| compound | system | theory | remark | segregation energy from a substitutional site in bulk Cu (negative if bound) [eV] |
|---|---|---|---|---|
| Au at the Σ17(410)[001] STGB in fcc Cu | Cu substitutional site, 1.1 Å off the boundary plane, 1 solute/0.79 nm² | r²SCAN | this method missed its lab check | -0.18 |